Computed values

[DFT-r2SCAN] BaB4O7 (P2/c): total magnetic moment per atom = 0.0 μB/atom
[DFT-r2SCAN] LiAlF4 (C2/m): total magnetic moment per atom = 0.0 μB/atom
[DFT-r2SCAN] antimonyl iodide (#4): total magnetic moment per atom = 0.0 μB/atom
[r2SCAN+rVV10] Ca2HfS4 (#55): total magnetic moment per atom = 0.0 μB/atom